r²SCAN ΔSCF on r²SCAN+rVV10 geometries run on bare GaAs(110), F atom (bonded to W; one of 6 alike) of intact adsorbed WF6, coverage 0.74 per nm² (remark: not checked against measurements) finished: initial-state contribution to the F 1s core-level shift relative to F bonded to W in gas-phase WF6 = -1.13 eV